polar orthorhombic (Pca21) HfO2 with Mg on 6.25% of the cation sites and compensating vacancies on 3.12% of the O sites, (001) film at 0% biaxial strain, one quasi-random Hf30Mg2O62 cell / LDA (remark: not checked against measurements) / mean static relative permittivity at constant strain: 21.1 / ε_⊥ (static, normal to the film plane, fixed strain): 22.5 / ε_∞ (mean): 5.00 / ε_11^S (static, a = long axis): 18.6 / static dielectric constant along b at fixed strain: 22.2 / ε_c at fixed strain (static, polar axis): 22.5
LaAlO3 crystallized in a perovskite lattice, (111) film at -2% biaxial strain, space group C2/m, pseudocubic axes a ≤ b ≤ c, single domain at 0 K and fixed strain / LDA (remark: not checked against measurements) / directionally averaged static relative permittivity ε_r: 22.6 / static dielectric constant ε_s normal to the film plane: 24.1 / static ε_r (E ∥ a): 22.6 / static relative permittivity along the b axis: 22.7 / zero-frequency relative permittivity for E ∥ c: 22.6
polar orthorhombic (Pca21) ZrO2 with La on 6.25% of the cation sites and compensating vacancies on 1.56% of the O sites, (001) film at -3% biaxial strain, one quasi-random Zr30La2O63 cell / LDA (remark: not checked against measurements) / mean static relative permittivity at constant strain: 25.5 / ε_⊥ (static, normal to the film plane, fixed strain): 30.5 / ε_∞ (mean): 5.49 / ε_11^S (static, a = long axis): 20.7 / static dielectric constant along b at fixed strain: 25.3 / ε_c at fixed strain (static, polar axis): 30.5
(110)-oriented TiO2/GeO2 superlattice in the rutile structure, 2 and 2 cation planes in turn, stress-free, space group Pmma, the ideal rutile cell's axes a ≤ b, single domain at 0 K and fixed strain / LDA (remark: the same calculation in r2SCAN+rVV10 missed its lab check; the soft mode is very sensitive to the pseudopotentials; undoped rutile TiO2 comes out much too soft) / directionally averaged static relative permittivity ε_r: 70.0 / out-of-plane static dielectric constant: 26.5 / static ε_r (E ∥ a): 36.5 / static relative permittivity along the b axis: 36.5 / zero-frequency relative permittivity for E ∥ c: 137
tetragonal (P42/nmc) ZrO2 with Ge on 6.25% of the cation sites, clamped to the polar phase's (001) plane at +3% biaxial strain, in its own lowest orientation, one quasi-random Zr30Ge2O64 cell / r²SCAN (remark: the same calculation in r2SCAN+rVV10 missed its lab check; the tetragonal cell is distorted, and is tetragonal only on average) / mean static relative permittivity at constant strain: 19.0 / strain-clamped static relative permittivity normal to the film, fourfold axis perpendicular to the film normal: 20.8 / ε_min^S (static, smallest principal value): 14.7 / second-largest principal static permittivity at constant strain: 20.7 / greatest principal value of the static relative permittivity tensor at zero strain change: 21.6
tetragonal La:ZrO2 (space group P42/nmc) with 12.5% La on the cation sublattice, 3.12% compensating vacancies on the O sublattice and sequential dopant filling of adjacent cation layers perpendicular to the polar phase's c axis, stress-free, Zr28La4O62 cell / GGA-PBEsol (remark: the same calculation in r2SCAN+rVV10 missed its lab check; the tetragonal cell is distorted, and is tetragonal only on average) / mean static relative permittivity at constant strain: 34.6 / ε_min^S (static, smallest principal value): 33.0 / second-largest principal static permittivity at constant strain: 34.5 / greatest principal value of the static relative permittivity tensor at zero strain change: 36.2
HfO2:Er (6.25 cat%) in the monoclinic P21/c phase with compensating V_O on 1.56% of sites, clamped to the polar phase's (111) plane at +2% biaxial strain, in its own lowest orientation, one quasi-random Hf30Er2O63 cell / r²SCAN+rVV10 (remark: not checked against measurements) / mean static relative permittivity at constant strain: 17.9 / static permittivity normal to the film at fixed strain, with its long axis at about 55° to the film's normal, its twofold axis at about 55° to the film's normal and the normal within its obtuse angle: 18.6 / ε_∞ (mean): 4.64 / ε_min^S (static, smallest principal value): 15.3 / second-largest principal static permittivity at constant strain: 18.9 / greatest principal value of the static relative permittivity tensor at zero strain change: 19.5
tetragonal (P42/nmc) phase of Hf0.5Zr0.5O2 doped with Al on 6.25% of cation sites, with 1.56% of the O sites vacant for charge compensation, clamped to the polar phase's (111) plane at 0% biaxial strain, in its own lowest orientation, one quasi-random Hf15Zr15Al2O63 cell / GGA-PBEsol (remark: the same calculation in r2SCAN+rVV10 missed its lab check; the tetragonal cell is distorted, and is tetragonal only on average; functionals disagree widely) / mean static relative permittivity at constant strain: 56.7 / static κ normal to the film at fixed strain, fourfold axis about 55° off the film normal: 39.0 / ε_min^S (static, smallest principal value): 20.0 / second-largest principal static permittivity at constant strain: 44.2 / greatest principal value of the static relative permittivity tensor at zero strain change: 106.0